DFT results

## ferroelectric orthorhombic hafnium oxide, point defect V_Hf, charge -1, spin 1/2, about C1 symmetry, nucleus: Hf with 7 O at 2.08 to 2.29 Å, 2.97 Å from the atom with the most spin
r2SCAN on HSE06 geometries results
remark: the state is in doubt; the electron may be partly the host's own; the isotropic part lacks core polarization
isotropic ¹⁷⁷Hf hyperfine coupling a: 26.4 MHz
axial ¹⁷⁷Hf hyperfine coupling b (A∥ = a + 2b): 3.98 MHz